DFT results

3C-SiC in F-43m, Cd on Si's site, charge +1, 3 unpaired electrons, no free-carrier scattering
functional: r2SCAN + T-matrix and Boltzmann transport
remark: this method missed its lab check on dopants that give free carriers; the defect's scattering is probably a little low; leaves out scattering by the defect's spin or reorientation; may not be converged in the phonon mesh
phonon thermal conductivity at room temperature and a defect density of 1 × 10¹⁷ cm⁻³: 500 W/m·K
lattice thermal conductivity at room temperature for a defect concentration of 1 × 10¹⁸ cm⁻³: 474 W/m·K
lattice thermal conductivity (LTC) with 1 × 10^19 defects/cm^3 at room temperature: 384 W/m·K
k_ph (300 K, defect conc. 1e20 cm⁻³): 195 W/m·K